With DFT (r2SCAN), we obtain for RbAgO in I4/mmm a ratio of bulk to shear moduli (K/G) of 2.51, a longitudinal elastic wave velocity (vl) of 3.06 km s⁻¹, a speed of sound (transverse waves) of 1.56 km s⁻¹, a Debye sound velocity vD of 1.75 km s⁻¹, a Debye characteristic temperature of 180 K and a glass limit of κ_lat of 0.41 W/m·K.

With r2SCAN+rVV10, we obtain for Ba4Se3Br in I4/mmm, tetragonal a mean Bader charge on barium atoms of 1.36 e, a mean Bader charge on selenium atoms of -1.51 e and a mean Bader charge on bromine atoms of -0.90 e.

Calculations on K2UCl6 in P-1, triclinic with r2SCAN+U yield an average QTAIM atomic volume of K of 22.2 Å3, an average QTAIM atomic volume of U of 19.1 Å3 and an average QTAIM atomic volume of Cl of 36.2 Å3.

With r2SCAN+rVV10, we obtain for Ag2Al2Te3S in C2, monoclinic a ΔE(VB1–VB2) of 0.18 eV.

Calculations on LaAuSn2 in P2_1/m, monoclinic with DFT (r2SCAN) yield a density of states at the Fermi level of 0.19 per eV per atom.

Calculations on Mg4Zn3 in P6_3/m, hexagonal with DFT (r2SCAN) yield an imaginary dielectric function ε2 (interband only) at 0.5 eV of 99, an imaginary dielectric function ε2 (interband only) at 0.75 eV of 86, an imaginary dielectric function ε2 (interband only) at 1 eV of 81, an imaginary dielectric function ε2 (interband only) at 1.25 eV of 80, an imaginary dielectric function ε2 (interband only) at 1.5 eV of 52 and an imaginary dielectric function ε2 (interband only) at 2 eV of 25.

With r2SCAN+rVV10, we obtain for BiPtTe in Pmn2_1, orthorhombic a λ at the reflectance dip of 520 nm and a reflectivity at the dip of 51 %.

Calculations on Sr2Ag6GaAl in C2/m, monoclinic with DFT (r2SCAN) yield a ħω_p of 3.75 eV, an rms electron group velocity at EF of 6.37 ×10⁵ m/s, a ρ0 × λ of 23.4 ×10⁻¹⁶ Ω m², a smallest intraband plasma frequency of 3.63 eV, an ωp,max of 3.86 eV and a ρ0λ along the best axis of 21.6 ×10⁻¹⁶ Ω m².

Calculations on LaPd2Al in Pnma with DFT (r2SCAN) yield an average QTAIM atomic volume of La of 21.6 Å3, an average QTAIM atomic volume of Pd of 24.3 Å3 and an average QTAIM atomic volume of Al of 9.9 Å3.

Calculations on Li4CaN2 in I4_1/amd, tetragonal with DFT (r2SCAN) yield a me* in the ab plane of 0.36 m0 and an electron effective mass me* along the c direction of 0.30 m0.

With r2SCAN+rVV10, we obtain for FrLiZnSe2 in I-4m2, tetragonal a density of states effective mass for electrons of 0.19 m0, a Nc at 300 K of 2.1e+18 cm⁻³, an energy of the next conduction band above the lowest one of 1.36 eV, an effective hole mass of 1.3 m0, a valence-band density-of-states effective mass of 2.5 m0 and a VB effective density of states at 300 K of 9.7e+19 cm⁻³.

With hybrid DFT (HSE06), we obtain for Ti2TaO6 in C2/m, monoclinic a computed band-gap energy of 1.41 eV.